Task: estimate the LDA (VWN) result for the (001) facet of PtV2 (Fmmm, #69) (17.6 Å thick film).
Answer: density of states N(E) averaged over approximately EF ± 0.2 eV 1.375 states/eV per atom

Task: estimate the PBEsol result for the (110) facet of MnTiW2 (F-43m, #216) (4.3 Å thick film).
Answer: calculated bandgap energy 0.00 eV

Task: estimate the PBEsol result for B_Al (site 3 of 3) in Al3Ga4InN8 (Cm, #8) (1-in-9 replacement).
Answer: substitution energy E_sub 2.14 eV

Task: estimate the PBEsol result for the (010) facet of BiLuO4 (C2/c, #15) (5.5 Å thick film).
Answer: calculated lowest direct bandgap 1.166 eV

Task: estimate the WC result for the (11-20) facet of RbS2Sc (R-3m, #166) (7.6 Å thick film).
Answer: calculated bandgap energy 2.06 eV

Task: estimate the r2SCAN result for Br2I4Rb2Tc (C2/m, #12).
Answer: length of lattice vector a 13.08 angstrom, b-axis lattice constant 7.975 angstrom, unit cell dimension c 8.146 angstrom, mass density 4.636 g/cc, mean nearest-neighbour (NN) spacing 2.837 angstrom and lattice parameter β (conventional cell) 127.9 °

Q: What does SG4 give for Ti2MoCo9 (R3m)?
A: The density of states N(E) averaged over approximately EF ± 0.4 eV is 1.284 states/eV per atom.

Q: What does r2SCAN give for Se_P (4-fold site) in AlCa3Na3P4 (P63mc, #186) (1-in-16 replacement)?
A: The length of lattice vector a is 9.187 angstrom, the unit cell dimension c is 7.007 angstrom, the mean shortest interatomic distance from the doping site is 2.641 angstrom and the relative change in volume per atom is 0.386 %.

Task: estimate the PBEsol result for a (110) film of Sc2HfGa (about 9 Å thick (on the ordered crystal's own axes), with In for the outermost Ga).
Answer: work function Φ 3.92 eV

Task: estimate the HSE06 result for a neutral Te interstitial in Y6Sb2As3Te (P-1) (36-atom cell, from the pure elements) (remark: doubtful: it includes the strain energy of another functional's geometry).
Answer: E_f 2.93 eV

Task: estimate the rMS-RPBEl result for the (100) surface of Ga2SbS4 (I4/m) (14.4 Å film).
Answer: work function Φ 5.46 eV

Q: What does r2SCAN give for neutral V_O in rutile-type iridium oxide (supercell of 24 atoms)?
A: The density of states N(E) averaged over approximately EF ± 0.4 eV is 0.478 states/eV per atom.

Q: What does HSE06 give for the (11-20) facet of AlBiS2 (R-3m, #166) (7.0 Å thick film)?
A: The calculated bandgap energy is 0.62 eV.

Task: estimate the HSE03 result for neutral V_Mg in BMgRh3 (Amm2, #38) (supercell of 30 atoms).
Answer: density of states N(E) averaged over approximately EF ± 0.4 eV 0.582 states/eV per atom

Q: What does r²SCAN+rVV10 give for the (100) facet of Au2InSb (Pmmn, #59) (6.6 Å thick film) (remark: doubtful: it includes the strain energy of another functional's geometry)?
A: The surface energy is 0.87 J m⁻².

Q: What does AM05 give for Bi4O10SiSn (Cm, #8) (remark: doubtful: it includes the strain energy of another functional's geometry)?
A: The formation energy referenced to the Cmc21 phases of Bi2SnO5 and Bi2SiO5 is 14.93 meV/atom.

Q: What does r2SCAN give for neutral V_Ge (site 2 of 15) in Ge15Sn (R3m, #160) (supercell of 48 atoms)?
A: The average outward movement of the atoms coordinating the defect site is -0.323 angstrom and the greatest distance moved by any host atom is 0.453 angstrom.

Q: What does LDA give for the (100) surface of Ti2NiZn5 (I4/mmm) (9.6 Å film)?
A: The density of states N(E) averaged over approximately EF ± 0.2 eV is 0.863 states/eV per atom and the largest local magnetic moment (spin contribution) is 0.000 μB.

Q: What does PBEsol give for the (11-20) surface of TiNb2N3 (P-6m2) (4.4 Å film)?
A: The work function Φ is 3.83 eV.

Task: estimate the r²SCAN+D3(BJ)-ATM result for a neutral N vacancy (site 2 of 4) in Ti3V2CN4 (I4mm) (50-atom cell, from the pure elements).
Answer: E_f 2.76 eV

Q: What does DSH give for neutral V_Ru in H6Mg2Ru (Fm-3m, #225) (supercell of 72 atoms) (remark: doubtful)?
A: The calculated largest Eg near the Fermi energy is 2.048 eV.

Task: estimate the r2SCAN result for Ag5Zr3 (P4/mmm, #123).
Answer: length of lattice vector a 3.361 angstrom, unit cell dimension c 13.79 angstrom, mass density 8.664 g/cc, mean nearest-neighbour (NN) spacing 2.905 angstrom and closest atom–atom distance 2.834 angstrom

Q: What does r²SCAN+SOC give for Ag2GaInSr (Imm2, #44)?
A: The density of states N(E) averaged over approximately EF ± 0.2 eV is 0.424 states/eV per atom.

Q: What does r2SCAN give for Bi_Si (site 2 of 2) in CaSi3 (I4/mmm, #139) (1-in-48 replacement)?
A: The length of lattice vector a is 7.270 angstrom, the unit cell dimension c is 11.40 angstrom, the mean dopant–neighbour distance over the 5 closest atoms is 2.854 angstrom and the relative change in volume per atom is 1.679 %.

Task: estimate the PET-OMat-S (machine-learned potential) result for BiSc4SeTe2 (I4/mmm, #139).
Answer: Hill-averaged shear modulus GH 27.79 GPa, VRH Young's modulus 72.46 GPa, c11 145.1 GPa, c12 19.25 GPa, c13 21.52 GPa and c33 139.5 GPa

Task: estimate the revPBE0 result for N substituting for O (site 7 of 9) in YLuO3 (Cm) (1 in 18) (remark: doubtful: differences from other cells or methods may come from unequal k-meshes, smearings or other settings).
Answer: largest local magnetic moment (spin contribution) 0.538 μB

Task: estimate the PBEsol result for Zr_Ta in TaC (tantalum carbide) (P63/mmc, #194) (1-in-18 replacement).
Answer: density of states N(E) averaged over approximately EF ± 0.4 eV 0.408 states/eV per atom

Task: estimate the rev-vdW-DF2 result for Sc4Se3Te3 (C2/m, #12).
Answer: calculated bandgap energy 0.19 eV

Q: What does PET-OMat-S (machine-learned potential) give for the (110) facet of AuCa2Ga (P4/mmm, #123) (10.1 Å thick film)?
A: The surface energy is 0.55 J m⁻².

Task: estimate the r2SCAN result for HfNi12Sb2Zr (I4/mmm, #139).
Answer: calculated bandgap energy 0.00 eV

Task: estimate the r²SCAN+D3(BJ)-ATM+SOC result for an isolated sheet of CaIMgSb (R-3m, #166) (1 ML).
Answer: ionization potential (IP) 5.23 eV

Task: estimate the GAM result for the (001) facet of Ca3CuRh (Pmmn, #59) (6.5 Å thick film).
Answer: surface energy 0.60 J m⁻²